Simulation summary

Task: estimate the r2SCAN ΔSCF result for Li on Be's site in wurtzite BeO (P63mc) (charge -1, atom: Be with 4 O at 1.58 to 1.67 Å, 2.7 Å from the defect) (remark: such values missed their lab check, which had only other elements; functionals differ on Be's initial-state shifts).
Answer: initial-state part of the Be 1s shift (relative to the perfect crystal) -0.82 eV and final-state (screening) part of the Be 1s shift (relative to the perfect crystal) 0.01 eV